With PET-MAD-S 1.6 (machine-learned potential), we obtain for TaTcIrAl in P$\bar{4}$3m a formation energy of -0.75 eV per atom. Calculations on MgTi$_4$Co$_5$ in P4/mmm with DFT-LDA yield a cell volume per atom of 12.4 Å3/atom. With r2SCAN+rVV10, we obtain for Ta$_2$Re in I4/mmm (on the lattice of Ta2Cr) a near-Fermi-level density of states (DOS, window half-width ≈ 0.2 eV) of 0.313 states/eV per atom and an average band velocity magnitude at E$_F$ of 8.489 10⁵ m/s. Calculations on FeNi2Al4 in I4/mmm with r2SCAN-L yield a near-Fermi-level density of states (DOS, window half-width ≈ 0.2 eV) of 0.423 states/eV per atom, a spin polarisation in the vicinity of the Fermi level of 16.78 % and a max. atomic spin moment m$_s$ of 1.306 μB.